Calculated properties

When Ti₄Ru₈SnGe₃ in #221 is calculated with SOGGA (remark: doubtful: it includes the strain energy of another functional's geometry), the energy of mixing ΔE_mix (reference states: TiRu₂Ge and TiRu₂Sn, both in space group Fm3̄m) is 11.92 meV per atom.
We ran r2SCAN on Ti₄Ru₈Sn₃Ge in #221 and found that its energy of mixing ΔE_mix (reference states: TiRu₂Ge and TiRu₂Sn, both in space group Fm3̄m) is 10.54 meV per atom.